First-principles data

N2ScTh (#166) was studied in r2SCAN meta-GGA, where its mass density equals 8.80 g/cm^3, its cohesion energy equals 6.68 eV atom⁻¹ and its DOS at the Fermi level equals 0.272 per eV per atom.